First-principles data

Q: What does PBEsol give for the band of the Si-O stretch of OH bonded to Si (mixed with the bend of OH bonded to Si; the higher in wavenumber of 2 such; one mode per cell) at the reacting site before the step O-H* + O-Ru(C5H5)* → (O)2Ru* + CpH (earlier: RuCp2 binds at O-H and loses Cp as CpH) on amorphous SiO2 surface carrying 4.1 × 10¹⁴ OH/cm² (slab model with a cell area of 1.5 nm²) (remark: not checked against measurements; one small patch, and a learned potential made the glass)?
A: The infrared intensity per cell for polarization perpendicular to the surface is 15 km/mol.